At the RPBE//rev-vdW-DF2 level, the reaction Ti(CH3CH(CH3)O)* → Ti(CH3CH(CH2)O)* + H* on Si/Ti-terminated Ti5Si3(0001) (remark: this method puts whole depositions too far uphill; the program warned about an electronic state) shows a reaction energy (each species adsorbed separately) of -1.02 eV.
According to rev-vdW-DF2, a 3-atom Mg cluster on bare β-Si3N4(0001) (lowest form found, unreacted with the surface) (remark: the same calculation in r2SCAN+rVV10 missed its lab check; the surface is metastable, as it has a lower form) has an energy per atom relative to the bulk metal of -1.56 eV and a binding energy per atom against free atoms (positive if bound) of 2.93 eV.
At the rev-vdW-DF2 level, an ordered monolayer of the thiol C7H8S (R-SH → RS* + ½ H2, R = benzyl) on pristine (111) facet of Ag (4.63 molecules/nm², 2 per cell) (remark: without the metal adatoms that real thiolates bind) shows a mean number of bonds to the surface of 3 per molecule and a mean bond length from the molecule's S to the surface's Ag of 2.67 Å.
At the rev-vdW-DF2 level, the band of the Si-N stretch of N bonded to two C, Hf and Si (one mode per cell) at the reacting site after the step HfCp(NMe2)3 → Hf(C5H5)(NMe2)2* + NMe2* on bare Si(100), with buckled dimers (p(2×2)) (1.2 nm² cell) (remark: the product may have lower forms) shows a harmonic wavenumber of 536 cm-1.